First-principles data

α-cristobalite SiO2(101) with 4.9 single silanols per nm², reaction O-SiMe(OMe)2* + O3 → O-Si(OMe)2(OOOMe)* (oxidant's insertion; following O-H* + SiMe(OMe)3 → O-SiMe(OMe)2* + MeOH; the grafted Si is bonded to one O of the surface), 1.63 nm² cell; HSE06-D3(BJ)//r2SCAN+rVV10 (remark: not checked against measurements); E<sub>ads</sub> before reaction (negative = bound) -0.22 eV